Simulation summary

[DFT-HSE06] Ca2AgCu4As3 (C222): DOS within ~0.4 eV of E_F = 0.214 states/eV per atom
[r2SCAN-L] TaSi4C5 (P3m1): DOS within ~0.4 eV of E_F = 0.190 states/eV per atom
[DFT-HSE06] Hf6VC7 (C2/m), neutral C vacancy defect (Va_C) (site 2 of 4), 42-atom cell: DOS within ~0.4 eV of E_F = 0.166 states/eV per atom
[BEEF-vdW] Ta3Nb2TiC6 (P1): DOS within ~0.4 eV of E_F = 0.337 states/eV per atom
[DFT-r2SCAN] La4NiGa3 (Pmm2), substitutional Y on the La site (YLa) (9-fold site), 1 in 16: DOS within ~0.4 eV of E_F = 0.892 states/eV per atom
[DFT-r2SCAN] Ti2VO4 (Fdd2) (remark: doubtful): DOS within ~0.4 eV of E_F = 0.382 states/eV per atom, electron spin polarization in an energy window around E_F = -71.84 %, arithmetic mean of the Voigt and Reuss shear moduli = 78.08 GPa, Young's modulus (Voigt–Reuss–Hill average) = 207.5 GPa, largest single-site spin moment (m_max) = 1.857 μ_B, VRH Poisson's ratio = 0.329
[DFT-PBEsol] RuCoCuAl (F-43m): DOS within ~0.4 eV of E_F = 1.136 states/eV per atom, electron spin polarization in an energy window around E_F = -33.57 %, largest single-site spin moment (m_max) = 1.004 μ_B
[DFT-HSE06] Au6AgSn5 (Pm): DOS within ~0.4 eV of E_F = 0.322 states/eV per atom